Compound; Symmetry; Theory; Real part of the dielectric function at 633 nm; Imaginary dielectric function ε2(633 nm)
La2HgGe2; P4/mbm, no. 127; r²SCAN; 0.77; 21
Hf2GaAl3; R-3m; r²SCAN; 5.9; 33
Sr3Rh4Ge4; I-43m; r²SCAN; -0.67; 13
ErNi4Au; F-43m; r²SCAN; -11; 25
MoMnGe; I4/mmm, no. 139; r²SCAN; 4.8; 17
LuBe13; Fm-3c, no. 226; r²SCAN; 4.3; 18
LaIr2SnP; P4/nmm, no. 129; r²SCAN; 3.9; 13
NiRhZn2; P4/mmm, no. 123; r²SCAN; -4.3; 20
Y2Ir5B4; Fmmm; r²SCAN; 8.8; 21
CoRhPt6; P4/mmm, no. 123; r²SCAN; -19; 29
TiMnRhPt; F-43m; r²SCAN; 6.3; 18
Ba2MgAu; Amm2, no. 38; r²SCAN; -7.8; 6.2